Ba₃BiSbSr (space group Imm2), SL with (m, n) = (1, 1) by WC => electronic DOS in a window of about ±0.4 eV centered on the Fermi energy 0.533 states/eV per atom
SnTe₂, two-dimensional (2D) nanosheet, bilayer, 180° twist, Te on top of Sn by PBE+D3(BJ) => theoretical E_gap 0.00 eV
Te₂W, two-dimensional (2D) nanosheet, bilayer, parallel stacking, Te above a hollow site by LDA (remark: doubtful) => EA 3.88 eV
Ag₂BiLi₄Sb (space group P4/mmm), SL with (m, n) = (1, 1) by PBEsol (remark: doubtful: the cells may differ in a second way, such as a distortion that only some of them made, so their differences needn't come from the stated change) => E_form -0.40 eV per atom
Sr2MgZnF8 (space group P4/mmm), 2 + 2 superlattice by PBEsol+D3(BJ) (remark: doubtful: it includes the strain energy of another functional's geometry) => E_form -3.44 eV per atom
CGe, two-dimensional (2D) nanosheet, parallel bilayer, C-on-C stacking by revTPSS => E_vac − E_VBM 4.71 eV
Ge₂NiPd (space group Pmc2₁) by MACE-MPA-0 (machine-learned potential) => E_form -0.37 eV per atom
GePt₂SiTi₂ (space group P4̄m2) by revTPSS (remark: doubtful) => conduction-band effective mass 0.56 m_e
LiSc (space group P4/mmm), SL with (m, n) = (3, 3) by LDA => V/N 20.2 Å3/atom
CMo₂NTa₂ (space group P2/m) by r2SCAN => electronic DOS in a window of about ±0.4 eV centered on the Fermi energy 0.471 states/eV per atom
HgZnSiSe2S2 (space group P-4), 2 + 2 superlattice by PBE+D3(BJ)+U => conduction-band effective mass 0.19 m_e
Co₂Fe₂NiPd (space group P3m1), SL with (m, n) = (1, 1) by PET-OMat-S (machine-learned potential) => E_form 0.06 eV per atom
AlInO₃, two-dimensional (2D) nanosheet, parallel bilayer, O-on-O stacking by PBE+D3(BJ) => interlayer binding energy of the bilayer 0.249 J/m²
Bi₂GeTe₄, two-dimensional (2D) nanosheet by rev-vdW-DF2 => cell parameter a 4.307 Å, average nearest-neighbor distance 3.029 Å, geometric thickness (center to center of the outermost atoms) 11.33 Å
O₂W, two-dimensional (2D) nanosheet, 2L, θ = 180°, O atop O by PBE0@PBE => theoretical direct gap Eg,dir 3.161 eV
Na2MgGeO4 (space group C2/m) by PBE => theoretical E_gap 2.81 eV
Cd₄S₃Se₃Zn₂ (space group Pc), SL with (m, n) = (2, 2) by PBEsol => mean S–neighbor distance (4 nearest neighbors) 2.469 Å, mean Se–neighbor distance (4 nearest neighbors) 2.566 Å
Sb2SSeTe, sheet, two layers, parallel, Te over Se by PET-OMAD-S+D3(BJ) (machine-learned potential) => interlayer binding energy of the bilayer 0.677 J/m²
Co₂FeMn (space group Immm) by PBE => magnetic moment 2.17 μB per atom
In2TeSe, sheet, two layers, turned 180°, Se over In by SevenNet-l3i5+D3(BJ) (machine-learned potential) => interlayer binding energy of the bilayer 0.248 J/m²
AgPt (space group Pmmn), SL with (m, n) = (4, 4) by EAM (force field) => V/N 15.8 Å3/atom
BiSbSeTe₂, two-dimensional (2D) nanosheet, bilayer, 180° twist, Te on top of Sb by PBEsol+D3 => EA 4.30 eV
Mg₃SSe₅Zn₃ (space group Cm), SL with (m, n) = (1, 1) by PET-MAD-S 1.6 (machine-learned potential) => bulk elastic modulus 54 GPa
N₂WZr (space group P3̄m1), SL with (m, n) = (1, 1) by rev-vdW-DF2 => electronic DOS in a window of about ±0.4 eV centered on the Fermi energy 0.337 states/eV per atom
As₂Co₂Sr (space group I4/mmm) by LDA => magnetic moment 0.19 μB per atom
CHfNZr (space group C2/m), SL with (m, n) = (1, 1) by r²SCAN+rVV10 (remark: doubtful: it includes the strain energy of another functional's geometry) => E_form -1.67 eV per atom
As₂Mg₃ (space group Pn3̄m) by PBEsol => directionally averaged hole effective mass (harmonic mean) 0.492 m_e
AlGaSb₂ (space group P3m1) by PET-OMat-S (machine-learned potential) => V/N 30.2 Å3/atom
CaCsTe₃Y (space group Cmcm) by MACE-MPA-0 (machine-learned potential) => E_form -1.37 eV per atom
MgGeAsP (space group P-4), 2 + 2 superlattice by r2SCAN => conduction-band effective mass 0.66 m_e
Cr₂S₂Se, two-dimensional (2D) nanosheet, parallel-stacked bilayer with S directly above non-interfacial S by LDA => electronic DOS in a window of about ±0.2 eV centered on the Fermi energy 0.762 states/eV per atom, spin polarisation near the Fermi level 23.39 %, maximum site-projected spin moment 1.890 μ_B
BrCl₂CsSn (space group P4/mmm) by PET-OMAD-S (machine-learned potential) => E_form -1.43 eV per atom